r²SCAN+rVV10 predicts that K2AuI (I41/amd) has a magnetization M of 0.00 Bohr magnetons per atom.
r2SCAN predicts that the (10-10) surface plane of Ti4AlN3 MAX phase has a specific surface energy of 1.92 J m-2.
HSE06 predicts that ScSbS3 (Pnma) has a calculated band gap of 2.11 eV.
r2SCAN gives the (103) surface plane of Ni4La2GeP3 (P4mm) an energy of hydrogen adsorption with the regularized-restored SCAN (r²SCAN) functional of -0.12 eV, an energy of sulfur adsorption with the regularized-restored SCAN (r²SCAN) functional of -1.914 eV and a difference in adsorption energies (H minus S) at the r²SCAN level of 1.80 eV.
the study of a defect (r²SCAN, against HSE06's band edges, with one trapped carrier's self-interaction removed) gives the point defect O_S in PaLi3S4 (P2/c) a defect formation enthalpy at mid-gap E_F under the growth conditions most favourable to the defect of 0.20 eV.
r2SCAN predicts that Ti4BN2 (P-1) has a volume of 11.1 Å^3/atom.
r2SCAN gives interstitial H in Ni4B3 (Pnma) a H–host binding energy for a single guest atom of -1.10 eV, a ΔV on adding one H atom of 3.2 Å3 and a net spin moment change of the simulation cell after inserting one hydrogen atom of 0.00 Bohr magnetons.
r2SCAN gives PrLiO2 (P21/c) an E_form of -2.99 eV atom⁻¹.